Crystal & System & Functional & Remark & Result \\
\hline
Ge(110), with one H on each top Ge atom & etch step (*Ge)(*GeH)2Ge(NH2) + HCl(g) → (*Ge)(*GeH)GeCl(NH2) + *GeH2 (HCl breaking the Ge-Ge chain bond), 1.36 nm² cell & r2SCAN+rVV10 & - & difference in outward supercell dipole between the transition state and the starting surface (TS minus surface) -0.65 e Å; Hirshfeld charge of the reacting Cl in the TS -0.39 e; Hirshfeld charge of the reacting H in the TS -0.06 e; change Δp in the outward component of the cell's electric dipole moment from the starting surface to the final state with products adsorbed -0.02 e Å \\
α-cristobalite SiO2 (101) slab, Si-CH3 coverage 4.9 nm⁻² & etch step (*O)3Si(CH3) + HF(g) + H2O(g) → (*O)2SiF(CH3) + *OH + H2O(g) (HF breaking the Si-O back bond, with H2O as the proton's relay), A_cell = 1.63 nm² & r2SCAN+rVV10 & - & change in perpendicular dipole moment per cell from the starting surface to the end of the step (positive towards the vacuum, any evolved gas removed) -0.01 e Å \\
Si(111), with one H on each top Si atom & etch step (*Si)3Si• + CF3I(g) → (*Si)3SiI + CF3(g) (the dangling bond taking I from CF3I), 1.15 nm² cell & r2SCAN+rVV10 & for a side route, as the step probably has no barrier & difference in outward supercell dipole between the transition state and the starting surface (TS minus surface) -0.04 e Å; Hirshfeld charge of the reacting Si in the TS 0.02 e; Hirshfeld charge of the reacting C in the TS 0.23 e; Hirshfeld charge of the reacting I in the TS 0.09 e \\